Simulation summary

Formula  System  Functional  Remark  Result
4H-polytype SiC(000-1) otherwise covered by H  reaction CH3Cl(g) → CH3* + Cl* (dissociative adsorption) at two neighbouring top atoms (bare C and bare C), 0.98 nm² cell  transition-state theory on HSE06-D3(BJ)//r2SCAN+rVV10  r2SCAN+rVV10 missed its lab check on barriers; a higher saddle may lie on the way; a spin crossing wasn't calculated  log10 of the rate in s⁻¹ per unoccupied site for gas-phase reactant at 1 Torr crossing the barrier at 1100 °C 0.0; log10 of the rate in s⁻¹ per unoccupied site for gas-phase reactant at 1 Torr crossing the barrier at 1350 °C 0.6; log10 of the rate in s⁻¹ per unoccupied site for gas-phase reactant at 1 Torr crossing the barrier at 1600 °C 1.0
self-trapped holes (a peroxide at charge +2) in amorphous In-Zn oxide (In:Zn = 1:2)  on atoms within a few Å of an O site at the top of the valence band, originally bonded to Zn at 1.91 Å, Zn at 2.00 Å, In at 2.11 Å, Zn at 2.40 Å  DD-PBE0  a learned potential made the glass; not checked against measurements, and a related check on crystals missed; one site in one model  charge-state transition level (0/+2) under the CBM 1.53 eV; charge-state transition level (0/+2) referenced to the VBM 1.14 eV